Computed values

formula & space group & method & calculated band gap [eV] \\
\hline
CdBeS2 & I-42d, No. 122 & r²SCAN & 2.97 \\
Hf3SnO8 & P2, No. 3 & r2SCAN+rVV10 & 4.47 \\